Crystal; Space group; System; Method; Result
GeMo2Si3N8; P3m1; gap: HSE06, wavelength: 589, thickness: 500; r²SCAN with independent particles and HSE06's gap, at long wavelengths; "long-wavelength refractive index (IPA) 2.72; zero-frequency birefringence at the independent-particle level 0.472"
monoclinic NaFe₂F₆; Pc; -; r²SCAN+U; volume per atom 13 Å3/atom
tetragonal potassium tetraperoxovanadate; I-42m; -; r2SCAN; net magnetic moment μ 0.0 μB per atom
tetragonal TmIrPtSi₂; P4/nmm; -; PBE; volume per atom 17 Å3/atom